Calculated properties

[HSE06 hybrid DFT] Cd3SbBrCl2 in Pm: largest normal-mode wavenumber at the simulation cell's Brillouin-zone center = 200.8 cm-1, Cd3SbBr3–Cd3SbCl3 mixing energy (Pm endmembers as reference) = 2.611 meV per atom